First-principles data

Q: What does DFT (r2SCAN) give for Y2Se3 (R-3c)?
A: The electron effective mass m* is 0.88 m0.

Task: estimate the DFT (LDA) result for MgHgS2 (P-4m2).
Answer: electron effective mass m* 0.15 m0

Task: estimate the DFT-PBEsol result for orthorhombic ScGaAl₂N₄ (Cmmm, #65).
Answer: electron effective mass m* 0.52 m0

Task: estimate the AM05 result for half-Heusler TaIrGe.
Answer: electron effective mass m* 0.27 m0

Q: What does r²SCAN+D4 give for hexagonal Lu₂TeSeH₂ (P6̄m2, #187) (1/1 superlattice)?
A: The electron effective mass m* is 0.24 m0.

Task: estimate the DFT-PBEsol result for Sc2In2YN5 (C2/m).
Answer: electron effective mass m* 0.48 m0

Q: What does DFT (LDA) give for orthorhombic NaCd₂InSe₂S₂ (Fmm2, #42)?
A: The electron effective mass m* is 0.13 m0.

Task: estimate the HISS result for CsNa2LaCl6 (R3).
Answer: electron effective mass m* 0.49 m0

Q: What does DFT (r2SCAN) give for rhombohedral Rh₄As₄Se₃S (R3, #146)?
A: The electron effective mass m* is 0.45 m0.

Q: What does MGGAC give for tetragonal LiAgCl₂ (P4̄m2, #115)?
A: The electron effective mass m* is 0.45 m0.

Q: What does DFT (r2SCAN) give for monoclinic Cs₂KRbAg₂P₂ (Pm, #6) (remark: doubtful)?
A: The electron effective mass m* is 0.41 m0.

Task: estimate the r²SCAN+rVV10 result for monoclinic Cd₂MnI₅Cl (Cm, #8).
Answer: electron effective mass m* 0.72 m0

Task: estimate the rSCAN result for rhombohedral ZrSi₃Ge₄ (R3m, #160) (remark: doubtful: the gap is so narrow that the bands may be inverted).
Answer: electron effective mass m* 0.45 m0

Task: estimate the DFT-PBEsol result for monoclinic MgZn₅SSe₅ (Pm, #6).
Answer: electron effective mass m* 0.11 m0

Task: estimate the DFT (r2SCAN) result for orthorhombic Rb₃K₃Te₂F₂ (Fmmm, #69).
Answer: electron effective mass m* 0.29 m0

Task: estimate the N12 result for tetragonal Zn₂SnTe₄ (I4̄, #82).
Answer: electron effective mass m* 0.08 m0